Calculated properties

Pd$_{4}$B in P4$_{1}$22
functional: DFT-r2SCAN
shear modulus: 37 GPa
Young's modulus E: 103 GPa

V$_{2}$TeO$_{7}$ in Pca2$_{1}$
functional: r2SCAN+rVV10
depth of the hole polaron level: 2.15 eV
hole self-trapping energy: 0.87 eV

(100)-oriented ZrTi$_{3}$O$_{8}$ surface in Pca2$_{1}$
functional: DFT-r2SCAN
remark: with the H2O and NH3 split
relative energy of adsorption ΔE$_{ad}$(H$_{2}$O) − ΔE$_{ad}$(NH$_{3}$) at a surface metal or metalloid ion: -0.68 eV

CaAl2Te4 in R-3m
functional: r2SCAN+rVV10
formation energy from the elements: -0.86 eV atom⁻¹

FeNi$_{3}$Si$_{2}$P$_{10}$ in P-1
functional: DFT-r2SCAN
crystal density: 4.22 g/cm^3
energy relative to competing phases: 50 meV atom⁻¹
atomization energy per atom: 4.20 eV atom⁻¹
electronic density of states at the Fermi level N(E$_{F}$): 0.11 per eV per atom

LiLuMgN$_{2}$ in P3m1
functional: DFT-r2SCAN
shear modulus: 111 GPa
Young's modulus E: 264 GPa

KLaFe2Co2As4 in P-4m2
functional: DFT-r2SCAN
site magnetic moment (max.): 2.79 μ_B
saturation magnetisation μ_0M_s: 0.00 T
absolute value of the spin polarization at E$_{F}$: 0.00 %

MnAg3In2 in P-3m1
functional: DFT-r2SCAN
site magnetic moment (max.): 4.15 μ_B
saturation magnetisation μ_0M_s: 0.00 T
absolute value of the spin polarization at E$_{F}$: 0.00 %
FM stabilisation energy against the most favourable competing order: -7 meV per magnetic atom

Lu$_{5}$Se$_{6}$S$_{2}$ in P4$_{3}$32
functional: DFT-r2SCAN
shear modulus: 24 GPa
Young's modulus E: 61 GPa

Tl$_{2}$TaV$_{5}$O$_{16}$ in Pm
functional: DFT-r2SCAN
area fraction of the dominant facet family in the Wulff shape: 61 %
crystal elongation from the Wulff construction: 1.08

Ru$_{3}$OsGeSi$_{3}$ in P2$_{1}$
functional: DFT-r2SCAN
calculated E$_{g}$^dir: 0.34 eV

Na22Sb7S31 in P2
functional: DFT-r2SCAN
formation energy from the elements: -0.89 eV atom⁻¹